Calculated properties

Compound & Method & Remark & Result \\
\hline
isolated Mo_ad on Rh(111) with a 1/4 ML O adlayer & RPBE & not checked against measurements; a lower site may have been missed; the adatom is metastable, as it's lower once it enters or rearranges the surface; it may sink or react before it hops; the added element's arrangement is assumed & adatom migration barrier for hopping in the most favourable direction 0.257 eV; activation energy for adatom hopping in the second easiest direction 0.257 eV \\
individual Hf atom on the (100) surface of Cu & DFT-PBEsol & the same calculation in r2SCAN+rVV10 missed its lab check on barriers & adatom migration barrier for hopping in the most favourable direction 0.591 eV; barrier for replacement of a surface-layer atom by the adatom (exchange process) 0.740 eV \\